crystal; symmetry; theory; result
Sr2AuGa3Al4; P-4m2; r²SCAN; "absolute value of the nuclear quadrupole coupling constant of gold 253 MHz; highest nuclear quadrupole resonance frequency of gold 126 MHz"
CaAuAl4; Cmcm; r²SCAN; "absolute value of the nuclear quadrupole coupling constant of gold 58.0 MHz; highest nuclear quadrupole resonance frequency of gold 32.7 MHz"
ScIr2Al2; P4/mbm; r²SCAN; "absolute value of the nuclear quadrupole coupling constant of iridium 537 MHz; highest nuclear quadrupole resonance frequency of iridium 268 MHz"
Sr2PdAuIn4; Amm2; r²SCAN; "absolute value of the nuclear quadrupole coupling constant of gold 132 MHz; highest nuclear quadrupole resonance frequency of gold 75.9 MHz"
BaAu2InSe4; I222; r2SCAN+rVV10; "absolute value of the nuclear quadrupole coupling constant of gold 302 MHz; highest nuclear quadrupole resonance frequency of gold 151 MHz"
BaAuGa2; R-3m; r²SCAN; "absolute value of the nuclear quadrupole coupling constant of gold 267 MHz; highest nuclear quadrupole resonance frequency of gold 134 MHz"
RbAuPaSe3; Cmcm; r2SCAN+rVV10; "absolute value of the nuclear quadrupole coupling constant of gold 135 MHz; highest nuclear quadrupole resonance frequency of gold 67.7 MHz"
Ca2Au2Sn; C2/c; r²SCAN; "absolute value of the nuclear quadrupole coupling constant of gold 507 MHz; highest nuclear quadrupole resonance frequency of gold 256 MHz"